## Ru(C2H5)Cl(CO)3 adsorbed on the (100) facet of RuAl with Al as the terminating layer
rev-vdW-DF2 results
remark: some starts fell apart, so it may be short-lived
Ru-Cl bond length of the adsorbed species: 2.56 angstrom